DFT results

B3LYP-D4/C-PCM with no outer waters gives [ZnCl<sub>3</sub>(OH)]²⁻ in aqueous solution (tetrahedral geometry, singlet state) a Zn-Cl distance of 2.340 Å and a zinc–hydroxide bond length of 1.959 Å.